{"compound": "tetragonal RuAl₂", "space_group": "I4/mmm", "system": "biaxial ε∥ = -0.75%, (100) plane", "method": "SG4", "strain-induced change in total energy [meV atom⁻¹]": 1.713, "mean in-plane stress (negative in compression) [GPa]": -2.577}
{"compound": "orthorhombic Sr₂Ni₃Ag₄", "space_group": "Fmmm", "method": "HSE12", "computed band gap [eV]": 0.00}
{"compound": "Y2Pt2Co", "space_group": "Immm", "system": "at 15 GPa", "method": "MS1", "near-Fermi-level density of states (DOS, window half-width ≈ 0.2 eV) [states/eV per atom]": 0.673}
{"compound": "tetragonal ZnTaNi₂", "space_group": "P4/mmm", "method": "mBEEF", "near-Fermi-level density of states (DOS, window half-width ≈ 0.2 eV) [states/eV per atom]": 0.575}
{"compound": "tetragonal CoNi₁₂Cu₃", "space_group": "P4/mmm", "method": "vdW-DF2", "near-Fermi-level density of states (DOS, window half-width ≈ 0.4 eV) [states/eV per atom]": 1.509, "near-EF spin polarization [%]": -53.25, "maximum site-projected spin moment [μ_B]": 1.741}
{"compound": "Ba2CoF6", "space_group": "I4/mmm", "method": "PBEsol+DMFT", "highest long-lived on-site d-electron moment in the paramagnetic (PM) phase [μ_B]": 2.919, "largest instantaneous d-shell moment m_inst [μ_B]": 2.932}
{"compound": "monoclinic HfWSe₄", "space_group": "P2/m", "system": "biaxial ε∥ = +2.25%, (001) plane", "method": "HSE", "near-Fermi-level density of states (DOS, window half-width ≈ 0.2 eV) [states/eV per atom]": 0.482}
{"compound": "hexagonal InYAl", "space_group": "P-62m", "system": "cell parameters taken from InYZn", "method": "r²SCAN+rVV10", "near-Fermi-level density of states (DOS, window half-width ≈ 0.2 eV) [states/eV per atom]": 0.539}